Simulation summary

- ferroelectric o-phase (Pca21) Hf0.5Zr0.5O2 (001) layer between two grounded Ti-terminated TiN (111) contacts, abrupt-interface monodomain model, ordered alloy 8 cation planes thick, TiN (rock salt) epitaxially strained to the film, P vs. cubic fluorite, added H coverage of 1/2 per outermost cation at the upper interface, P toward the lower interface: PBEsol on r²SCAN+rVV10 geometries (remark: not checked against measurements; the film became distorted at an interface; the reference film became distorted at an interface; includes any change in the interface's reconstruction) energy change from the stoichiometric interface (relative to H2 at 0 K, uncorrected) -0.68 eV per H added